First-principles data

PBEsol run on Zn4Si3GeN8 in P1 finished: εs = 9.9
PBEsol run on InGaS2 in I4/mcm (remark: without LO-TO splitting) finished: highest-frequency Γ mode without LO–TO splitting = 387 1/cm